Calculated properties

compound & case & method & average volume per atom [A^3/atom] \\
\hline
CsCl-type IrAl & biaxially strained by +1.5% in the (110) plane & MACE-MPA-0 (machine-learned potential) & 13.9 \\